Simulation summary

Within r2SCAN meta-GGA, a tetragonal scheelite bismuth vanadate(101) slab [I41/a] is found to have a surface energy of 0.42 J/m².
a FeAl3O6(0001) slab [R3] was studied in r2SCAN+U, where its surface energy equals 1.60 J/m².
The (010) surface of PtSnO4 [P21212] was studied in r2SCAN meta-GGA, where its surface energy equals 1.77 J/m².
a Zr2V3Al(10-10) slab [P63/mmc] was studied in r2SCAN meta-GGA, where its surface energy equals 1.89 J/m².
a Ga2OCl4(10-1) slab [P-1] was studied in r2SCAN+rVV10, where its surface energy equals 0.19 J/m².
Within r2SCAN meta-GGA, a (100)-oriented surface of cadmium selenide (CdSe) [Pa-3] is found to have a surface energy of 0.32 J/m².
Within r2SCAN meta-GGA, a Zr4Si7(110) slab [P-4m2] is found to have a surface energy of 1.70 J/m².
a cubic nickel diphosphide(100) slab [Pa-3] (spin-unpolarized) was studied in r2SCAN meta-GGA, where its surface energy equals 1.14 J/m².